Simulation summary

* Pb2Si3C5 [C2]: PET-OMat-S (machine-learned potential) lowest Γ-point phonon frequency excluding acoustic modes (imaginary reported as negative) 116.2 cm^-1
* Ti2CN [P4/mmm], (110) surface, 6.4 Å film: DFT (PBE) (remark: doubtful: it includes the strain energy of another functional's geometry) surface energy γ 1.35 J/m^2
* ordered InSe0.75S0.25 [Cm], 2D slab, thickness of 2 layers: r2SCAN+D4 (remark: doubtful) ionization potential 5.97 eV
* ordered In0.75Al0.25N [Pm]: PET-MAD-S 1.6 (machine-learned potential) ΔHf -0.44 eV atom⁻¹
* palladium nickel silicide PdNiSi2 [Pmn21], Co(Pd) center, on 1 of 8 sublattice sites: r2SCAN meta-GGA electronic DOS in a window of about ±0.4 eV centered on the Fermi energy 0.275 states/eV per atom
* Cs4Ba5Na3 [Amm2]: MACE-MPA-0 (machine-learned potential) mean atomic volume 74.7 Å3/atom
* cadmium mercury zinc sulfide CdHgZn2S4 [Cm], (010) slab, 3.9 Å thick: HSE06@PBE ionization potential 6.90 eV
* ordered Mg0.25Zn0.75O [P-43m]: rigid-ion Morse (force field) mean atomic volume 11.8 Å3/atom